| formula | space group | functional | avg. Im ε_inter for λ from 800 to 2500 nm |
|---|---|---|---|
| La₈SnSb₃Te₄ | R3̄m | r²SCAN+rVV10 | 2.1 |
| ErCdGa | P6̄2m | DFT (r2SCAN) | 33 |
| Mo₅CrSi₂ | P4̄m2 | DFT (r2SCAN) | 44 |
| Fe₃Ni₃Rh₂ | Pmmm | DFT (r2SCAN) | 34 |